We ran DFT (r2SCAN) on cubic CaPd2Ga in Fm-3m, No. 225 and found that its ΔEf is -0.61 eV/atom. We ran an optimally tuned hybrid (PBE-based, with a spin-orbit correction) on tetragonal barium orthotitanate (Ba2TiO4) in I4/mmm, No. 139 and found that its theoretical difference between the minimum direct gap and the fundamental gap with the optimally tuned hybrid functional is 0.12 eV. When triclinic GeMo31O47N in P1, No. 1 is calculated with r²SCAN+U, from the elastic constants, the vL (polycrystal) is 6.49 km s⁻¹, the shear-wave speed in the polycrystal is 3.05 km s⁻¹ and the ΘD (elastic) is 433 K. When a (101)-oriented tetragonal Sr2GeVO6 surface in I4/mmm, No. 139 is calculated with DFT (r2SCAN), the surface energy is 0.79 J/m2. When NaAlC in P4/nmm is calculated with HSEsol, the cell volume per atom is 13.0 Å^3/atom. When tetragonal CuZnPS4 in I-4, No. 82 is calculated with DFT (r2SCAN), the modulus of elasticity in shear is 28 GPa and the elastic modulus (E) is 71 GPa. When hexagonal SrCuSi in P63/mmc, No. 194 (slab: large) is calculated with DFT (r2SCAN), the *NH adsorption energy ΔE from r2SCAN is -0.63 eV. We ran r²SCAN+U on a (103)-oriented tetragonal MgMnHfO4 surface in P4122, No. 91 (remark: may be polar) and found that its surface energy is 1.58 J/m2.